Computed values

HfSiC2 in #156 was studied in PBEsol (remark: doubtful), where its CBM effective mass equals 0.60 m_0.

L12 FeNi3 in #221 (+1.5% [111] uniaxial strain) was studied in r2SCAN, where its net magnetization equals 1.30 μB per atom. Experimentally, unstrained FeNi3 (Cu3Au type, Pm-3m) has a saturation moment per atom of 1.2 μB (ordered, approximate).

Within PBE0, CdMnSe2 in #6 ((100) biaxial strain, ε = +1%) is found to have a computed band-gap energy of 2.81 eV.

InScO3 in R32 (+2.25% shear strain between [1-100] and [0001]) was studied in PET-OMat-S (machine-learned potential), where its strain energy per atom equals 1.295 meV per atom and its shearing stress equals 1.457 GPa.

Within r²SCAN+rVV10, Cu2InAlO4 in P-3m1 is found to have an enthalpy of formation of -1.74 eV atom⁻¹.

Within PBE, RbAlF4 in #123 is found to have an enthalpy of formation of -3.33 eV atom⁻¹.

Within PBEsol, an ultrathin sheet of ordered Mg0.5Zn0.5Cl2 is found to have an a-axis length of 3.562 Å, a b of 6.165 Å, an average nearest-neighbour interatomic distance of 2.459 Å and a z_max − z_min of the atomic positions of 2.756 Å.

ordered Cd0.5Zn0.5WO4 in #3 was studied in LDA, where its V/N equals 11.4 Å³/atom.

Li2Fe3BiO8 in R-3m was studied in r2SCAN, where its largest atomic spin magnetic moment equals 4.140 Bohr magnetons.

Janus SnSSe in P3m1 was studied in PET-OMat-S+D3(BJ) (machine-learned potential), where its bulk modulus K equals 36 GPa.

Within PET-OMat-S (machine-learned potential), YSc2Al3N6 in #8 (remark: without LO-TO splitting) is found to have a highest optical phonon frequency at Γ of 719 cm⁻¹.

Within PBE, Ti2HfCN2 in #44 (-1% [100] uniaxial strain) is found to have a DOS near EF (about ±0.2 eV) of 0.359 states/eV per atom.

Within HSE06@PBE, LiCaP in #189 ((0001) biaxial strain, ε = +1%) is found to have a computed smallest valence-to-conduction band gap at the same k-point of 2.342 eV.

ordered Mo0.75W0.25Te2 in #44 ((010) biaxial strain, ε = +2%) was studied in rev-vdW-DF2 (remark: doubtful), where its CBM effective mass equals 0.80 m_0.

Within rSCAN, Al4P2AsBi in #25 (at 1.5 gigapascals) is found to have a computed smallest valence-to-conduction band gap at the same k-point of 0.533 eV.

GeSiO4 in P63 (at 6 GPa) was studied in PBEsol, where its harmonic mean of the directional hole effective masses equals 1.957 m_0.

Within PBE+D2, chalcopyrite CdSiAs2 in #122 is found to have a CBM effective mass of 0.04 m_0.

Within PW91, fcc Pd is found to have a DOS near EF (about ±0.2 eV) of 2.228 states/eV per atom, an average Fermi velocity of 2.750 10⁵ m/s, a Hill-averaged shear modulus GH of 41.88 GPa, an isotropic Young's modulus in the Voigt–Reuss–Hill (VRH) scheme of 116.0 GPa, a stiffness matrix element C11 of 199.9 GPa and a stiffness matrix element C12 of 152.9 GPa. Measurements on Pd (Fm-3m) find a shear modulus of 44.1 GPa (polycrystal, 293 K), a Young's modulus of 117 GPa (fcc), a C11 of 234 GPa and a C12 of 176 GPa (cubic, single crystal, 298 K, adiabatic).

Within LDA, Si2CGe in I-42d (-1% biaxial strain in the (001) plane) (remark: doubtful) is found to have a harmonic mean of the directional hole effective masses of 0.448 m_0.

Within PET-OMAD-S (machine-learned potential), TaWCN in P3m1 is found to have a Hill-averaged shear modulus GH of 23.72 GPa, an isotropic Young's modulus in the Voigt–Reuss–Hill (VRH) scheme of 69.05 GPa, a stiffness matrix element C11 of 283.3 GPa, a stiffness matrix element C12 of 209.6 GPa, a stiffness matrix element C13 of 261.4 GPa and a stiffness matrix element C33 of 418.9 GPa.

Within PBE, NaLaAsI in #123 is found to have an enthalpy of formation of -1.27 eV atom⁻¹.

Within PBE+D3(BJ), ordered In0.5Ga0.5S0.25Se0.75 in #160 is found to have an a-axis length of 3.852 Å, a cell parameter along the c axis of 48.47 Å, a theoretical density of 5.104 g/cm³, an average nearest-neighbour interatomic distance of 2.542 Å, a minimum distance from Se to its nearest neighbors of 2.501 Å and a longest center-to-vertex distance in the Se coordination polyhedron of 2.622 Å.

Within SevenNet-l3i5 (machine-learned potential), ordered Hf0.5Zr0.5N in #8 is found to have an enthalpy of formation of -1.76 eV atom⁻¹.

Within MACE-MPA-0 (machine-learned potential), Ru2PdNiSi4 in #6 is found to have an enthalpy of formation of -0.55 eV atom⁻¹.

Ba3Si6N2O12 in P-3 (+2% uniaxial strain along [1-100]) was studied in PBEsol, where its strain energy per atom equals 1.939 meV per atom and its uniaxial stress (tension positive) equals 2.452 GPa.

Within PET-OMat-S (machine-learned potential), GaAlP2 in P3m1 is found to have a V/N of 20.9 Å³/atom.

ZnS in #156 ((0001) biaxial strain, ε = -3%) was studied in PBE, where its computed smallest valence-to-conduction band gap at the same k-point equals 2.563 eV. In experiments on unstrained ZnS (sphalerite, F-43m), the band gap is 3.6 eV (at Γ).

ordered Ta0.25Nb0.75N in #187 ((10-10) biaxial strain, ε = +0.5%) was studied in MACE-MPA-0 (machine-learned potential), where its V/N equals 10.9 Å³/atom.

An ultrathin sheet of BiCl3 (both in-plane lattice constants changed by -2.4%) was studied in PBEsol, where its IP equals 7.64 eV.

paraelectric LiTaO3 was studied in SevenNet-0 (machine-learned potential) (remark: without LO-TO splitting), where its highest optical phonon frequency at Γ equals 870 cm⁻¹.

NaNbO3 in Pm-3m was studied in PBE (remark: doubtful), where its harmonic mean of the directional hole effective masses equals 1.650 m_0.

Within PBEsol, ordered Mg2Ge0.5Si0.5O4 in #156 ((0001) biaxial strain, ε = -1.5%) is found to have a computed band-gap energy of 3.82 eV.